formula; symmetry; case; functional; remark; ΔE_f [eV]
V2CS; R-3m; neutral vanadium vacancy, 28 atoms per supercell, pure elements as reference; hybrid DFT (HSE06); doubtful: it includes the strain energy of another functional's geometry; 1.95